Relaxed structures from a DFT study of an N vacancy near the interface of Si2N2O on Si(001)

They can include metastable forms and reference structures, such as a clean host or a free molecule. Learned potentials proposed many of the starting structures, and made any amorphous part.

A periodic cell (H8N49O25Si161, net moment 1 μB), relaxed in HSE06:
243
Lattice="11.5491 0 0 0 11.5491 0 -0.0578 0.2343 28.0609" pbc="T T T"
O 7.3 7.446 0.042
N 11.313 0.191 0.162
N 3.486 3.283 0.361
Si 9.462 3.874 0.723
Si 6.556 11.463 0.692
Si 1.351 0.297 0.912
Si 5.083 3.658 0.926
Si 5.875 7.61 0.862
Si 1.335 7.762 0.925
Si 9.694 0.078 0.976
Si 10.448 7.783 1.007
Si 2.066 3.981 1.144
Si 5.811 1.786 2.124
Si 9.604 5.841 2.086
Si 5.967 9.622 2.11
Si 1.876 9.788 2.067
Si 5.572 5.686 2.182
Si 9.511 2.036 2.257
Si 9.744 9.662 2.258
Si 1.657 2.059 2.424
Si 1.909 5.957 2.356
Si 3.893 9.748 3.381
Si 3.798 1.902 3.491
Si 7.63 5.802 3.451
Si 7.617 1.979 3.607
Si 11.462 5.762 3.596
Si 7.782 9.608 3.586
Si 0.073 9.739 3.632
Si 3.813 5.919 3.684
Si 11.344 2.037 3.751
Si 3.826 3.875 4.866
Si 7.665 3.933 4.904
Si 7.677 7.692 4.92
Si 11.523 7.753 4.919
Si 3.859 7.889 4.913
Si 3.823 11.585 4.892
Si 7.691 11.574 4.923
Si 11.5 0.072 5.021
Si 11.469 3.944 5.055
Si 1.919 0.074 6.298
Si 5.75 0.063 6.264
Si 1.924 3.899 6.271
Si 5.735 3.941 6.251
Si 9.536 3.943 6.345
Si 9.598 7.748 6.303
Si 1.917 7.787 6.27
Si 5.761 7.804 6.301
Si 9.571 11.6 6.346
Si 5.757 2.017 7.611
Si 1.937 5.834 7.612
Si 5.731 5.848 7.64
Si 1.92 2.004 7.652
Si 9.577 2.004 7.672
Si 9.584 5.847 7.699
Si 1.895 9.703 7.655
Si 5.758 9.727 7.667
Si 9.573 9.679 7.689
Si -0.019 2.018 8.997
Si 3.845 2.04 8.994
Si 7.653 2.025 9.017
Si 0.012 5.816 8.986
Si 3.821 5.834 9.017
Si 7.646 5.852 9.032
Si 3.825 9.729 9.02
Si 11.528 9.704 9.022
Si 7.655 9.734 9.057
Si 0.009 7.74 10.327
Si 3.826 7.774 10.335
Si -0.014 0.112 10.361
Si 3.839 0.145 10.362
Si 7.66 0.136 10.406
Si -0.002 3.918 10.4
Si 3.818 3.923 10.417
Si 7.66 3.924 10.414
Si 7.646 7.784 10.367
Si 9.619 7.756 11.642
Si 9.617 0.133 11.722
Si 1.918 0.192 11.719
Si 1.921 7.786 11.7
Si 5.72 7.758 11.713
Si 5.729 0.157 11.77
Si 1.899 3.926 11.816
Si 5.734 3.913 11.793
Si 9.613 3.923 11.759
Si 9.637 9.69 12.95
Si 5.7 9.713 12.991
Si 1.916 9.776 12.954
Si 1.929 5.9 13.119
Si 5.747 5.851 13.117
Si 9.581 5.887 13.06
Si 5.727 2.042 13.249
Si 9.66 2.013 13.167
Si 1.898 2.026 13.258
Si 7.678 9.586 14.202
Si 3.779 9.747 14.346
Si 0.015 9.877 14.282
Si 11.501 6.024 14.391
Si 7.741 1.973 14.52
Si 3.856 5.847 14.52
Si 7.679 5.814 14.465
Si 3.802 2.031 14.701
Si -0.03 2.081 14.675
Si 7.675 11.407 15.598
Si 7.61 7.793 15.722
Si 3.783 7.858 15.729
Si -0.01 8.04 15.652
Si 0.015 4.218 15.848
Si 7.825 3.924 15.89
Si 3.816 11.499 15.912
Si 11.452 11.558 15.939
Si 3.825 4.042 16.087
Si 9.571 8.266 16.89
Si 5.862 10.737 16.902
Si 1.852 7.938 17.079
Si 5.67 8.221 17.054
Si 5.918 3.699 17.236
Si 9.387 11.165 17.17
Si 9.738 4.457 17.298
Si 1.816 4.692 17.321
Si 1.845 11.216 17.261
N 1.868 9.551 17.945
O 9.317 1.036 18.028
N 1.693 6.346 18.003
N 9.131 9.626 18.037
N 6.104 2.238 18.282
H 10.047 3.394 18.275
Si 9.783 6.617 18.431
O 5.356 7.296 18.413
O 1.528 3.604 18.535
N 1.977 0.767 18.628
N 6.345 4.723 18.619
Si 6.183 0.546 18.735
N 8.273 7.19 19.052
Si 5.532 6.006 19.403
Si 8.323 8.88 19.45
Si 8.889 1.506 19.509
Si 1.761 2.311 19.472
Si 6.664 3.306 19.526
N 11.03 7.057 19.618
Si 1.614 9.556 19.644
N 4.874 11.29 19.614
Si 1.139 6.609 19.658
Si 3.332 0.425 19.754
N 7.528 0.524 19.885
H 7.928 6.713 19.879
O 6.848 9.451 19.877
N 8.264 3.054 19.994
N 4.132 5.188 19.981
O 0.045 9.699 20.046
N 3.379 2.136 20.07
N 2.081 8.004 20.2
O 10.189 1.268 20.448
N 2.528 10.674 20.594
Si 4.145 3.533 20.702
Si 10.846 8.404 20.707
Si 5.549 10.058 20.706
O 6.306 6.487 20.818
O 5.733 3.194 20.867
N 1.43 5.51 20.912
N 9.221 8.778 20.93
N 0.851 2.647 20.985
Si 3.132 5.717 21.302
N 4.779 8.618 21.335
Si 7.52 0.344 21.593
Si 10.895 2.155 21.622
Si 3.161 8.029 21.563
Si 8.44 3.269 21.715
Si 1.426 4.055 21.841
O 10.04 3.536 21.86
N 3.151 4.081 21.96
N 6.058 11.128 21.983
Si 5.892 7.461 22.073
H 7.672 4.416 22.166
O 11.502 8.145 22.17
Si 2.437 10.63 22.277
N 8.734 10.963 22.325
N 8.07 1.759 22.499
Si 8.681 9.277 22.472
N 7.151 8.462 22.749
O 1.091 11.306 22.829
N 2.595 9.028 22.86
O 3.632 11.496 22.863
N 10.796 1.397 23.195
Si 5.159 0.222 23.26
Si 9.174 0.695 23.394
N 5.134 1.933 23.39
H 5.992 2.464 23.36
N 5.234 6.363 23.411
N 0.84 4.284 23.504
H 6.762 8.827 23.617
Si 11.08 8.014 23.729
O 7.866 6.006 23.823
Si 0.821 0.974 23.867
N 2.185 2.042 23.94
N 10.485 6.45 23.943
N 9.733 9.094 23.902
Si 3.672 5.811 24.1
Si 3.857 2.475 24.341
Si 11.3 5.086 24.486
Si 2.244 9.181 24.53
N 3.511 4.16 24.569
Si 6.432 5.95 24.559
Si 1.881 3.567 24.688
Si 9.137 5.883 24.783
N 0.895 8.104 24.8
H 1.86 10.538 24.798
N 5.48 11.272 24.855
N 8.546 11.548 24.887
N 9.842 4.315 25.022
O 6.492 4.47 25.233
H 5.205 10.349 25.166
Si 9.194 10.002 25.266
O 0.564 0.573 25.424
N 3.176 6.638 25.54
O 3.506 9.15 25.623
O 6.357 7.125 25.695
Si 1.474 6.933 25.93
N 4.092 1.942 25.995
N 0.587 5.518 25.965
Si 5.429 0.904 26.093
N 6.851 1.922 26.134
O 8.045 9.16 26.064
O 8.823 6.637 26.19
N 9.802 1.701 26.31
N 1.585 3.168 26.349
O 10.376 10.438 26.304
Si 8.259 0.954 26.356
Si 10.971 0.419 26.532
Si 9.742 3.394 26.453
Si 7.631 7.68 26.543
Si 6.85 3.595 26.585
Si 3.526 7.895 26.67
Si 2.917 2.372 27.162
Si 0.763 4.358 27.28
N 8.345 3.84 27.361
N 1.945 7.718 27.399
O 5.458 11.612 27.491
O 5.763 4.178 27.585
N 10.757 3.921 27.719
H 9.979 8.13 27.655
O 2.381 0.965 27.818
O 4.665 8.025 27.769
N 8.141 0.272 28

A periodic cell (H8N49O25Si161, charge -1), relaxed in HSE06:
243
Lattice="11.5491 0 0 0 11.5491 0 -0.0578 0.2343 28.0609" pbc="T T T"
O 7.309 7.452 0.046
N 11.311 0.185 0.163
N 3.483 3.273 0.363
Si 9.456 3.871 0.713
Si 6.556 11.453 0.679
Si 5.873 7.602 0.847
Si 1.348 0.292 0.91
Si 5.08 3.651 0.916
Si 1.348 7.751 0.9
Si 9.693 0.072 0.97
Si 10.457 7.778 1.001
Si 2.062 3.978 1.134
Si 5.808 1.778 2.115
Si 9.605 5.837 2.08
Si 5.964 9.613 2.1
Si 1.874 9.778 2.058
Si 5.574 5.68 2.175
Si 9.508 2.033 2.251
Si 1.91 5.953 2.347
Si 9.745 9.655 2.254
Si 1.654 2.057 2.419
Si 7.629 5.796 3.446
Si 3.891 9.743 3.376
Si 3.796 1.896 3.485
Si 7.614 1.972 3.6
Si 11.464 5.758 3.59
Si 7.779 9.601 3.578
Si 0.074 9.732 3.627
Si 11.341 2.032 3.747
Si 3.814 5.914 3.678
Si 3.825 3.869 4.862
Si 7.664 3.926 4.9
Si 7.675 7.687 4.916
Si 11.521 7.748 4.917
Si 3.857 7.883 4.908
Si 3.821 11.58 4.888
Si 7.689 11.567 4.918
Si 11.499 0.067 5.017
Si 11.468 3.939 5.052
Si 5.734 3.936 6.248
Si 1.917 0.07 6.297
Si 5.748 0.058 6.26
Si 1.923 3.893 6.27
Si 9.534 3.937 6.342
Si 9.596 7.743 6.301
Si 1.916 7.783 6.269
Si 5.759 7.799 6.298
Si 9.569 11.594 6.342
Si 5.756 2.012 7.61
Si 1.935 5.829 7.612
Si 5.729 5.844 7.637
Si 1.918 1.999 7.653
Si 9.575 1.999 7.671
Si 9.582 5.842 7.697
Si 1.893 9.699 7.656
Si 5.756 9.722 7.665
Si 9.571 9.674 7.688
Si 3.845 2.035 8.995
Si 7.651 2.019 9.018
Si 11.527 2.012 9
Si 0.009 5.812 8.986
Si 3.82 5.83 9.016
Si 7.643 5.848 9.03
Si 3.824 9.725 9.021
Si 11.525 9.701 9.024
Si 7.652 9.73 9.057
Si 0.005 7.736 10.327
Si 3.825 7.769 10.336
Si -0.018 0.107 10.368
Si 3.839 0.14 10.366
Si 7.658 0.131 10.41
Si -0.005 3.915 10.402
Si 3.818 3.92 10.418
Si 7.656 3.921 10.415
Si 7.642 7.779 10.366
Si 9.614 7.753 11.642
Si 9.612 0.129 11.733
Si 1.917 0.187 11.723
Si 1.919 7.782 11.7
Si 5.719 7.753 11.717
Si 5.729 0.151 11.778
Si 1.898 3.923 11.817
Si 5.733 3.912 11.798
Si 9.607 3.921 11.762
Si 5.702 9.704 13
Si 9.634 9.681 12.958
Si 1.919 9.769 12.958
Si 5.744 5.848 13.127
Si 1.928 5.897 13.121
Si 9.574 5.887 13.064
Si 9.649 2.015 13.176
Si 1.896 2.024 13.259
Si 5.725 2.04 13.255
Si 7.677 9.575 14.218
Si 0.016 9.868 14.284
Si 11.497 6.024 14.388
Si 3.781 9.735 14.354
Si 7.732 1.979 14.539
Si 3.851 5.844 14.528
Si 7.677 5.818 14.477
Si 3.799 2.026 14.705
Si 11.515 2.084 14.674
Si 7.668 11.403 15.604
Si 3.784 7.851 15.748
Si 0.001 8.032 15.659
Si 0.011 4.223 15.847
Si 7.611 7.789 15.752
Si 7.813 3.937 15.915
Si 3.813 11.492 15.911
Si 11.446 11.559 15.928
Si 3.814 4.036 16.092
Si 9.588 8.259 16.902
Si 5.856 10.73 16.912
Si 1.854 7.926 17.106
Si 5.663 8.201 17.093
Si 1.834 11.215 17.249
Si 9.387 11.168 17.17
Si 5.898 3.718 17.261
Si 9.742 4.463 17.307
Si 1.808 4.7 17.329
N 1.853 9.556 17.928
O 9.312 1.047 18.015
N 1.712 6.337 18.03
N 9.149 9.629 18.031
N 6.108 2.244 18.27
H 10.056 3.386 18.267
O 5.33 7.284 18.445
O 1.493 3.611 18.526
Si 9.823 6.616 18.456
N 1.951 0.765 18.601
Si 6.178 0.56 18.731
N 6.264 4.725 18.661
N 8.298 7.195 19.037
Si 8.875 1.526 19.496
Si 1.747 2.31 19.452
Si 6.628 3.301 19.547
Si 5.48 6.014 19.49
Si 8.34 8.881 19.45
N 11.068 7.025 19.645
Si 1.602 9.568 19.634
N 4.872 11.304 19.603
Si 3.324 0.438 19.73
Si 1.202 6.591 19.727
H 7.907 6.716 19.843
N 7.525 0.54 19.874
O 6.873 9.481 19.851
N 3.381 2.151 19.988
N 8.245 3.072 19.987
O 0.029 9.695 20.026
N 4.129 5.229 20.187
N 2.092 8.033 20.174
O 10.165 1.27 20.439
N 2.51 10.698 20.572
Si 4.111 3.537 20.727
Si 10.861 8.391 20.708
Si 5.57 10.082 20.692
O 6.353 6.533 20.824
O 5.705 3.141 20.878
N 9.233 8.767 20.93
N 0.826 2.634 20.951
N 1.458 5.536 21.031
N 4.809 8.664 21.309
Si 3.202 8.028 21.518
Si 7.535 0.353 21.584
Si 10.886 2.149 21.611
Si 3.144 5.734 21.646
Si 8.437 3.276 21.71
Si 1.426 4.017 21.842
O 10.037 3.535 21.851
N 3.11 3.915 21.995
N 6.075 11.15 21.971
Si 5.891 7.486 22.084
H 7.665 4.418 22.171
O -0.035 8.16 22.172
Si 2.448 10.632 22.258
N 8.748 10.967 22.311
N 8.08 1.763 22.493
Si 8.69 9.28 22.468
N 7.159 8.491 22.754
N 2.622 9.036 22.834
O 1.097 11.293 22.822
O 3.646 11.518 22.814
Si 5.165 0.224 23.249
N 10.802 1.389 23.186
H 5.996 2.479 23.327
Si 9.184 0.695 23.385
N 5.162 1.924 23.43
N 5.257 6.396 23.405
N 0.816 4.219 23.514
H 6.765 8.882 23.608
Si 11.093 8.013 23.728
O 7.872 6.02 23.837
Si 0.829 0.957 23.863
N 10.498 6.446 23.942
N 9.742 9.094 23.902
N 2.193 2 23.974
Si 3.607 5.799 23.996
Si 3.864 2.481 24.341
Si 11.303 5.069 24.477
Si 2.274 9.169 24.501
N 3.51 4.144 24.599
Si 6.422 5.956 24.55
Si 1.887 3.541 24.686
Si 9.146 5.89 24.786
N 0.906 8.112 24.792
H 1.902 10.53 24.785
N 5.469 11.251 24.843
N 8.552 11.546 24.881
N 9.836 4.316 25.024
O 6.5 4.467 25.222
H 5.164 10.336 25.153
Si 9.191 9.995 25.263
O 0.544 0.539 25.415
N 3.172 6.629 25.499
O 3.53 9.136 25.611
O 6.357 7.104 25.719
Si 1.486 6.924 25.904
N 4.093 1.925 26.004
N 0.584 5.515 25.961
Si 5.427 0.89 26.076
N 6.851 1.912 26.134
O 8.036 9.158 26.058
O 8.839 6.646 26.197
Si 8.259 0.949 26.348
N 9.8 1.698 26.317
O 10.353 10.43 26.325
N 1.575 3.15 26.357
Si 9.74 3.393 26.449
Si 10.963 0.408 26.529
Si 7.633 7.675 26.54
Si 6.846 3.59 26.569
Si 3.541 7.863 26.635
Si 2.915 2.362 27.154
Si 0.761 4.355 27.268
N 8.34 3.834 27.359
N 1.957 7.702 27.384
O 5.467 11.593 27.478
O 5.765 4.171 27.581
N 10.754 3.921 27.719
H 9.978 8.13 27.655
O 2.384 0.955 27.826
O 4.663 8 27.761
N 8.142 0.264 27.998

A periodic cell (H16N99O50Si322, charge +1), relaxed in HSE06:
487
Lattice="11.5491 11.5491 0 -11.5491 11.5491 0 -0.0578 0.2343 28.0609" pbc="T T T"
O 7.315 7.444 0.046
O -4.218 7.478 0.093
N -0.219 11.762 0.152
N 11.314 11.754 0.179
N -8.046 14.844 0.377
N 3.497 14.855 0.351
Si -4.986 11.476 0.695
Si 6.536 11.486 0.683
Si -2.05 15.444 0.715
Si -2.069 3.886 0.758
Si -5.678 7.618 0.861
Si 5.889 7.615 0.866
Si 1.348 7.776 0.949
Si -10.191 11.847 0.923
Si 1.379 11.87 0.888
Si -6.445 15.217 0.939
Si 5.089 15.225 0.935
Si 1.35 19.29 0.904
Si -1.087 7.795 1.023
Si -1.837 11.641 0.973
Si 9.689 11.633 0.991
Si -1.087 19.337 1.003
Si 2.073 15.548 1.125
Si 2.086 3.986 1.177
Si -1.935 5.854 2.105
Si -5.587 9.63 2.105
Si 5.963 9.635 2.098
Si -9.663 9.778 2.05
Si 1.891 9.811 2.064
Si -5.726 13.341 2.129
Si 5.81 13.347 2.127
Si -1.931 17.399 2.089
Si 5.585 5.694 2.191
Si -2.017 13.599 2.249
Si 5.577 17.247 2.191
Si -1.795 9.677 2.26
Si 9.515 13.589 2.275
Si -1.799 21.211 2.259
Si 1.669 2.055 2.439
Si 1.921 5.966 2.374
Si 1.671 13.622 2.408
Si 1.913 17.508 2.359
Si -7.654 9.75 3.381
Si 3.901 9.752 3.384
Si -3.917 5.808 3.459
Si -7.739 13.452 3.499
Si 3.801 13.458 3.49
Si -3.907 17.353 3.453
Si -0.077 5.768 3.609
Si -3.765 9.61 3.578
Si 7.782 9.61 3.577
Si 0.084 9.748 3.63
Si -3.913 13.534 3.6
Si 7.616 13.531 3.612
Si -0.078 17.313 3.6
Si 0.084 21.283 3.624
Si 3.827 5.924 3.695
Si -0.187 13.588 3.743
Si 3.816 17.471 3.689
Si -0.197 2.035 3.761
Si -3.882 3.935 4.909
Si -3.869 7.699 4.921
Si -0.018 7.761 4.923
Si -7.689 7.89 4.915
Si 3.865 7.893 4.919
Si -7.721 11.582 4.895
Si -3.851 11.576 4.916
Si 3.827 11.589 4.891
Si 7.693 11.572 4.921
Si -7.716 15.425 4.872
Si 3.829 15.425 4.869
Si -3.876 15.482 4.905
Si -3.87 19.246 4.918
Si -0.021 19.303 4.92
Si -0.04 11.626 5.02
Si 11.509 11.614 5.02
Si -0.074 3.943 5.061
Si -0.073 15.49 5.053
Si -2.01 3.939 6.345
Si 1.93 3.894 6.275
Si -1.947 7.748 6.302
Si -5.786 7.801 6.301
Si 1.922 7.785 6.274
Si 5.767 7.801 6.303
Si -9.626 11.618 6.3
Si -5.791 11.608 6.26
Si -1.973 11.597 6.341
Si 1.924 11.62 6.299
Si 5.753 11.608 6.263
Si 9.575 11.593 6.34
Si 1.928 15.443 6.273
Si -5.806 15.486 6.252
Si -2.006 15.486 6.342
Si 5.738 15.487 6.253
Si -1.948 19.296 6.3
Si 1.92 19.333 6.273
Si 1.939 5.828 7.615
Si 5.735 5.843 7.64
Si -5.789 13.56 7.611
Si 5.759 13.56 7.612
Si 1.937 17.377 7.613
Si 5.732 17.393 7.639
Si -1.964 5.844 7.696
Si -5.789 9.723 7.666
Si -1.973 9.677 7.687
Si 1.897 9.699 7.657
Si 5.76 9.723 7.668
Si 9.575 9.674 7.688
Si -9.627 13.546 7.653
Si -1.969 13.547 7.67
Si 1.922 13.547 7.653
Si 9.581 13.545 7.669
Si -1.963 17.391 7.694
Si 1.896 21.246 7.657
Si -0.018 2.006 8.996
Si -3.903 5.841 9.029
Si 0.011 5.805 8.984
Si 3.823 5.824 9.016
Si -7.722 9.721 9.019
Si -0.02 9.695 9.02
Si 3.827 9.72 9.021
Si -7.702 13.578 8.993
Si -3.894 13.563 9.015
Si -0.019 13.556 8.996
Si 3.846 13.578 8.994
Si 7.656 13.561 9.014
Si -3.9 17.39 9.03
Si 0.01 17.356 8.983
Si 3.82 17.374 9.015
Si -0.021 21.244 9.022
Si -3.892 9.725 9.054
Si 7.657 9.725 9.056
Si 0.006 7.728 10.322
Si 3.827 7.762 10.334
Si 0.007 19.278 10.324
Si 3.823 19.313 10.331
Si -0.015 0.101 10.362
Si -0.004 3.905 10.398
Si -3.906 7.772 10.362
Si 7.649 7.773 10.363
Si -0.017 11.649 10.361
Si -7.713 11.683 10.364
Si -3.891 11.674 10.405
Si 3.837 11.682 10.363
Si 7.662 11.674 10.406
Si -7.732 15.46 10.416
Si -3.889 15.461 10.413
Si -0.005 15.456 10.397
Si 3.816 15.462 10.415
Si 7.661 15.459 10.411
Si -1.934 7.737 11.634
Si -1.93 19.291 11.64
Si -5.833 7.743 11.708
Si 5.724 7.74 11.708
Si 1.919 7.769 11.693
Si -9.635 11.725 11.719
Si -1.936 11.666 11.719
Si 1.914 11.724 11.717
Si 9.617 11.666 11.723
Si 1.919 19.321 11.695
Si -1.937 3.902 11.758
Si 1.896 3.909 11.815
Si -5.823 11.689 11.769
Si 5.729 11.69 11.767
Si -5.816 15.444 11.789
Si 5.733 15.446 11.787
Si -1.938 15.457 11.759
Si 1.894 15.461 11.812
Si -1.926 9.668 12.94
Si 1.909 9.755 12.948
Si -5.86 9.695 12.988
Si 5.704 9.693 12.984
Si -9.64 9.759 12.954
Si -1.91 21.222 12.95
Si -1.973 5.868 13.054
Si 1.923 5.882 13.114
Si -5.802 17.38 13.112
Si -1.97 17.422 13.06
Si 1.923 17.434 13.113
Si 5.742 17.383 13.109
Si -1.89 1.992 13.172
Si -1.894 13.545 13.166
Si -5.828 13.573 13.249
Si 5.723 13.575 13.245
Si -9.657 13.556 13.26
Si 1.89 13.558 13.254
Si -3.884 9.559 14.196
Si 7.679 9.566 14.199
Si -7.78 9.725 14.346
Si 3.779 9.716 14.33
Si -0.001 9.846 14.266
Si 0.013 21.404 14.288
Si -0.055 5.998 14.385
Si -0.051 17.562 14.39
Si -3.876 5.796 14.455
Si 3.854 5.82 14.508
Si -3.815 13.5 14.516
Si 7.735 13.505 14.516
Si -3.873 17.34 14.463
Si 3.851 17.374 14.507
Si -0.031 2.052 14.685
Si -7.755 13.551 14.704
Si -0.036 13.612 14.674
Si 3.794 13.558 14.694
Si -0.031 8.013 15.644
Si -3.894 11.38 15.586
Si 7.678 11.389 15.592
Si -3.954 7.768 15.719
Si 3.783 7.827 15.716
Si -3.937 19.321 15.717
Si 3.774 19.38 15.721
Si -0.008 19.572 15.667
Si 0.005 4.193 15.847
Si 0.006 15.757 15.844
Si -3.736 3.909 15.883
Si -7.748 11.469 15.921
Si -0.118 11.524 15.92
Si 3.809 11.467 15.891
Si -3.731 15.448 15.892
Si -0.089 23.072 15.959
Si 3.816 4.018 16.081
Si 3.814 15.572 16.077
Si -2.001 8.245 16.89
Si -5.702 10.705 16.898
Si 5.858 10.715 16.883
Si -1.983 19.795 16.896
Si 5.67 8.205 17.04
Si 1.842 7.893 17.051
Si -5.897 8.191 17.053
Si 1.859 19.455 17.092
Si -2.187 11.134 17.153
Si 1.827 11.146 17.215
Si 9.387 11.148 17.17
Si -5.645 15.22 17.229
Si 5.903 15.236 17.221
Si -1.824 4.44 17.295
Si 1.807 4.657 17.314
Si -9.699 11.167 17.302
Si -1.816 15.988 17.303
Si 1.808 16.213 17.317
N 1.866 9.492 17.926
N 1.676 6.317 17.993
N -2.453 9.605 18.037
N 9.123 9.61 18.042
O -2.276 12.562 18
O 9.322 12.569 18.03
N 1.694 17.876 18.022
N 1.915 21.043 18.002
H -1.51 3.381 18.275
N -5.481 13.759 18.288
N 6.109 13.764 18.256
H -1.501 14.924 18.277
Si -1.795 6.599 18.431
O -6.231 7.271 18.415
O 5.367 7.288 18.415
Si -1.77 18.152 18.442
O 1.525 3.579 18.544
O 1.506 15.065 18.474
N 1.939 12.217 18.59
N -5.203 16.249 18.612
N 6.309 16.254 18.619
Si -5.398 12.057 18.734
Si 6.186 12.074 18.713
N -9.566 12.299 18.651
N -3.3 7.17 19.065
N -3.275 18.723 19.083
Si 5.545 5.991 19.385
Si 1.735 13.766 19.402
Si 5.496 17.535 19.411
Si 1.756 2.294 19.49
Si -3.258 8.861 19.457
Si 8.326 8.87 19.457
Si -2.703 13.002 19.486
Si 8.883 13.05 19.503
Si -4.9 14.827 19.518
Si 6.65 14.831 19.504
Si 1.109 6.592 19.633
N -0.54 7.048 19.615
Si 1.615 9.519 19.621
N 4.878 11.245 19.588
N -6.696 11.25 19.624
N -0.523 18.613 19.628
Si 3.325 11.904 19.689
Si 1.118 18.118 19.671
Si 1.671 21.026 19.704
Si -8.222 11.957 19.775
N 4.13 5.179 19.947
H -3.651 6.688 19.886
O -4.743 9.398 19.917
O 6.848 9.425 19.902
N -4.057 12.03 19.881
N 7.524 12.062 19.877
N 3.377 13.606 19.949
H -3.594 18.249 19.921
O 0.052 9.676 20.035
N -3.301 14.558 19.975
N 8.25 14.598 19.981
N 4.104 16.687 19.985
N -8.181 13.674 20.114
O 0.095 21.219 20.057
N 2.081 7.967 20.203
N 2.111 19.469 20.339
O -1.427 12.702 20.435
O 10.18 12.829 20.456
N 2.537 10.627 20.575
N -9.013 10.656 20.633
Si 4.117 14.97 20.644
Si -0.716 8.397 20.701
Si -6.043 10.014 20.742
Si 5.546 10.052 20.706
Si -7.406 15.076 20.718
Si -0.695 19.954 20.717
O -5.29 6.479 20.819
O 5.708 14.679 20.835
N 1.333 16.868 20.771
O -5.263 18.012 20.835
N 1.411 5.488 20.88
N -2.333 8.784 20.925
N 0.808 14.034 20.912
O -5.818 14.751 20.873
N -2.317 20.344 20.938
N 0.845 2.649 21.013
Si 3.106 5.712 21.214
Si 2.992 17.019 21.228
N 4.764 8.604 21.348
N -6.824 8.593 21.438
Si -0.68 2.181 21.625
Si 3.135 8.04 21.582
Si -4.054 11.873 21.592
Si 7.508 11.901 21.586
Si -0.691 13.588 21.577
Si -3.133 3.287 21.698
Si -3.102 14.787 21.688
O -1.532 3.566 21.846
Si 1.427 4.06 21.849
O -1.492 15.009 21.796
Si 1.331 15.448 21.765
Si 3.076 19.669 21.805
N 3.048 15.424 21.855
N 3.156 4.13 21.972
N -5.522 11.118 21.993
N 6.045 11.134 21.978
H -3.913 4.431 22.142
Si -5.65 7.441 22.105
Si 5.906 7.481 22.052
H -3.829 15.961 22.14
O -0.052 8.142 22.168
O -0.036 19.719 22.184
Si 2.434 10.65 22.255
Si -9.134 10.758 22.308
N -2.843 10.955 22.335
N 8.721 10.984 22.337
Si -2.871 9.273 22.471
Si 8.687 9.298 22.474
N -3.5 13.296 22.494
N 8.045 13.326 22.488
N 3.063 18.118 22.507
N -4.38 8.45 22.746
N 7.146 8.475 22.746
O 1.1 11.33 22.82
O -10.488 11.417 22.838
O 3.627 11.523 22.828
O -7.941 11.668 22.832
N 2.585 9.052 22.869
N -8.988 9.228 22.987
N -0.795 1.46 23.216
Si -6.397 11.813 23.25
Si 5.145 11.812 23.241
N -0.77 12.911 23.185
H 5.998 14.041 23.31
Si -2.397 12.236 23.397
Si 9.144 12.278 23.403
N -6.397 13.528 23.4
N 5.133 13.523 23.358
N 0.791 15.783 23.422
N 0.88 4.353 23.519
N 5.254 6.345 23.452
N -6.174 6.366 23.463
H -5.532 14.046 23.452
H -4.747 8.771 23.641
H 6.723 8.892 23.574
Si -0.466 8.042 23.731
Si -0.466 19.596 23.739
O -3.632 17.576 23.792
Si 0.779 1.06 23.887
O -3.607 6.026 23.873
N -1.812 9.111 23.904
Si 0.83 12.555 23.859
N 2.192 13.628 23.932
N -9.378 13.658 23.949
N -1.039 18.02 23.921
N -1.826 20.659 23.907
N -1.028 6.479 23.986
Si 3.766 17.493 23.981
Si -7.706 14.005 24.339
Si 3.86 14.115 24.287
Si 3.917 5.757 24.35
N 3.48 15.826 24.418
Si -0.246 16.625 24.413
Si -0.226 5.112 24.511
Si 2.236 9.236 24.534
N 3.528 4.176 24.576
Si -5.031 5.958 24.616
Si 1.875 15.184 24.643
Si -5.026 17.536 24.566
Si 2.168 20.868 24.643
Si 1.877 3.613 24.725
Si -2.359 5.91 24.848
N 0.901 8.145 24.811
H 1.859 10.592 24.808
N -6.096 11.309 24.845
N 5.465 11.329 24.84
Si -2.37 17.459 24.777
N 0.857 19.725 24.842
H -9.818 10.651 24.942
N -3.014 11.556 24.9
N 8.541 11.574 24.899
N -1.701 15.882 24.998
N -1.664 4.335 25.06
H -6.319 10.373 25.154
H 5.231 10.399 25.161
O -5.039 16.066 25.249
Si -2.345 10.019 25.274
Si 9.211 10.036 25.27
O 6.545 16.02 25.258
O 0.577 12.162 25.418
N 3.193 18.306 25.401
N 3.171 6.695 25.5
O -10.995 12.247 25.451
O 3.501 9.191 25.625
O 6.409 7.176 25.673
O -8.121 9.269 25.734
O -5.127 7.119 25.759
Si 1.453 6.978 25.945
N 0.659 17.045 25.857
Si 1.498 18.496 25.868
N 0.623 5.538 25.989
N -7.458 13.52 25.997
N 4.119 13.593 25.953
O -3.47 9.171 26.094
O 8.082 9.197 26.1
Si -6.115 12.479 26.094
Si 5.428 12.516 26.074
N -4.691 13.497 26.131
N 6.866 13.498 26.146
O -2.701 18.209 26.179
O -2.664 6.658 26.257
O -1.148 10.463 26.288
N -1.741 13.273 26.303
N 9.793 13.272 26.34
N 1.622 14.752 26.314
O -1.135 22.024 26.278
N 1.613 3.212 26.375
Si -3.282 12.523 26.361
Si 8.257 12.52 26.376
Si -1.793 14.967 26.435
Si -1.79 3.412 26.488
Si -0.564 11.995 26.524
Si -3.866 7.696 26.601
Si 10.971 12.009 26.555
Si -4.678 15.163 26.6
Si 6.876 15.161 26.617
Si -3.876 19.263 26.558
Si 3.529 19.465 26.647
Si 3.526 7.956 26.68
Si 2.937 13.959 27.134
Si -8.622 13.937 27.186
Si 0.794 15.935 27.239
Si 0.78 4.384 27.323
N -3.183 3.863 27.394
N 1.967 7.733 27.406
N -3.182 15.414 27.357
N 1.968 19.187 27.385
O -6.08 11.636 27.486
O 5.441 11.666 27.472
O -5.782 15.743 27.583
O 5.783 15.755 27.603
O -6.86 7.999 27.733
O 4.696 8.014 27.739
H -1.532 8.152 27.665
N -0.769 15.521 27.681
H -1.563 19.687 27.653
N -0.771 3.934 27.75
O -9.169 12.528 27.82
O 2.402 12.543 27.785
N -3.399 11.841 28
N 8.134 11.829 28.009
